low-density a-InGaZnO$_{4}$ model with ρ = 4.75 g·cm⁻³, O atom (neighbours Zn at 1.90 Å (which has 4 O), In at 2.05 Å (4 O), In at 2.10 Å (5 O); 2.63 Å from the defect) at interstitial H (charge 0; as H on metal; nearest metals In at 1.8 Å, Ga at 3.0 Å, Ga at 3.6 Å, Zn at 3.6 Å and Zn at 4.3 Å)
functional: r2SCAN
remark: a learned potential made the glass; the structure isn't a minimum in HSE06; this form is never the stable one in HSE06
s-orbital spin population in the atom's PAW sphere: 0.004 electrons
p-orbital spin population in the atom's PAW sphere: 0.149 electrons

the product complex of the gas-phase reaction Si(CH3)3(N(CH3)2) + Si(O)(OSiH3)3 → Si(CH3)3(N(CH2)(CH3)) + Si(OH)(OSiH3)3, doublet; second reactant: a molecular model of a non-bridging oxygen, which is an Si-O radical; surface modeled: silica
functional: PBE0-D3(BJ)//ωB97X-D3(BJ)
remark: not checked against measurements
enthalpy minus the summed enthalpies of the isolated reactants, all at 298 K: -176.5 kJ mol⁻¹

one Ga atom on a free-standing 1H-MoS$_{2}$ sheet with an isolated Mo vacancy, where it lands, in a periodic sheet of 80 atoms
functional: HSE06+rVV10 on r2SCAN+rVV10 geometries
HOMO energy referenced to vacuum at the atom-bearing face: -6.28 eV
lowest unoccupied eigenvalue aligned to the electrostatic vacuum potential on the atom's side: -5.17 eV

In-terminated InAs(001)/HfO$_{2}$ heterostructure, O atom (bonded to 2 Hf at 2.05 to 2.11 Å and 1 In at 2.16 Å; 0.7 Å into the amorphous HfO2 from the interface) in a stack
functional: HSE06
remark: one small model of the interface
IAO partial charge on O in the ground state: -0.79 e

amorphous Si$_{3}$N$_{4}$ film surface (4.3 NH$_{2}$/nm² and 4.3 NH/nm²) against amorphous SiO$_{2}$ film surface (4.1 OH/nm²), initial uptake of (cyclopentadienyl)trimethoxohafnium with no inhibitor, precursor at 10 Pa
functional: transition-state theory on r2SCAN+rVV10 (no better than guessing on published processes)
remark: this method missed its lab check on sticking probabilities; first steps on ideal surfaces, not a film's selectivity; one patch of a glass that a learned potential made; the slab has a lower form; this approach missed its lab check on selectivity
log10 of the Si$_{3}$N$_{4}$/SiO$_{2}$ uptake rate ratio at 150 °C: -3.4
log10 of the Si$_{3}$N$_{4}$/SiO$_{2}$ uptake rate ratio at 250 °C: -3.9
log10 of the Si$_{3}$N$_{4}$/SiO$_{2}$ uptake rate ratio at 350 °C: -4.0

(0001) face of beta-Si$_{3}$N$_{4}$ carrying 6.0 NH$_{2}$ sites and 6.0 NH sites per nm², band of the bend of NH bonded to two Si (the higher in wavenumber of 2 such; 2 modes per cell) at the reacting site before the step N-H* + MoCl5 → N-MoCl4* + HCl, 1.5 nm² cell
functional: PBEsol
remark: not checked against measurements
integrated IR absorption intensity per cell, polarised along the surface normal: 18 km/mol

wurtzite GaN in P63mc, Na on Ga's site, charge -2
functional: r2SCAN
remark: such values missed their lab check, which had only other elements
Ga 2p ΔBE (initial state, defective minus perfect crystal, 11-atom average at 3.2 Å from the defect center): -0.95 eV

amino-functionalized (001) facet of monoclinic-phase HfO$_{2}$, carrying 3.8 NH$_{2}$ bridges and 3.8 OH bridges per nm², surface N atom (bonded to H and 2 Hf, and to Si of the adsorbate; level with the adsorbate-free surface's top heavy atom) beside the adsorbed product of the step N-H* + SiMe3(NMe2) → N-SiMe3* + HNMe2, coverage 0.95 per nm²
functional: r2SCAN+rVV10
remark: the surface is metastable, as it has a lower form; the product may have lower forms
nitrogen–hydrogen bond length: 1.02 Å
shortest N-Hf bond distance: 2.20 Å
N-Hf bond length (max): 2.30 Å
N(surface)-Si(adsorbate) bond distance: 1.75 Å

Pca2₁ HfO$_{2}$ with 6.25% Y on cation sites, compensated by vacancies on 1.56% of O sites, (111) film at -1% biaxial strain, one quasi-random Hf30Y2O63 cell, single domain, axis 1 the long one and 3 along the polarization as counted from fluorite
functional: r2SCAN+rVV10
remark: not checked against measurements
C44: 93 GPa
C55: 92 GPa
C66: 130 GPa

polar orthorhombic (Pca21) HfO2 with Gd on 6.25% of the cation sites and compensating vacancies on 1.56% of the O sites, stress-free, one quasi-random Hf30Gd2O63 cell, uniform polarization reversal with the polar and spacer layers swapping roles
functional: r2SCAN+rVV10
remark: not checked against measurements
energy difference between the reversed and initial states at fixed dopant positions: 18.8 meV per formula unit
P$_{s}$ = ΔP/2 along the c axis: 49.4 μC/cm²

gas-phase reaction SnH3(iBu) → SnH2 + isobutane
functional: ωB97M(2)//PBE0-D3(BJ)
remark: not checked against measurements
enthalpy of activation at 298 K (one step): 231.3 kJ mol⁻¹

RuF$_{2}$* → RuF* + F* on Ru(0001)
functional: r2SCAN+rVV10//rev-vdW-DF2
remark: this method puts whole depositions too far uphill
ΔE$_{rxn}$ (species adsorbed separately): -0.42 eV

ReF$_{4}$⁺ formation from gas-phase ReF$_{5}$ (e⁻ + ReF$_{5}$ → ReF$_{4}$⁺ + F + 2e⁻)
functional: CCSD(T)//ωB97X-D3(BJ)
remark: not checked against measurements
thermochemical threshold at 0 K: 13.88 eV

H-terminated Si(111) (one H per surface Si atom), band of the twist of CH2 bonded to C and N (3 modes per cell) at the reacting site after the step Si-H* + Hf(NEtMe)4 → Si-Hf(NEtMe)3* + HNEtMe, 1.2 nm² cell
functional: PBEsol
remark: the product may have lower forms
intensity-weighted harmonic frequency ΣI_iω_i/ΣI_i: 1277 cm-1

MgAl$_{2}$O$_{4}$ spinel in Fd$\bar{3}$m, Na at the Al position
functional: DD-RSH-CAM
remark: a charge may not be stable; the host's gap may be too wide
ε(0/-1) − E$_{v}$: 3.02 eV
E$_{c}$ − ε(0/-1): 6.22 eV
ε(-1/-2) − E$_{v}$: 3.24 eV
E$_{c}$ − ε(-1/-2): 5.99 eV

H substituting for Se in free-standing monolayer InSe
functional: r2SCAN+rVV10
remark: such values missed their lab check
ε(+1/0) − E$_{v}$: 1.11 eV
E$_{c}$ − ε(+1/0): 0.96 eV
vacuum-referenced (+1/0) charge transition level: -5.16 eV
ε(0/-1) − E$_{v}$: 1.49 eV
E$_{c}$ − ε(0/-1): 0.59 eV
vacuum-referenced (0/-1) charge transition level: -4.78 eV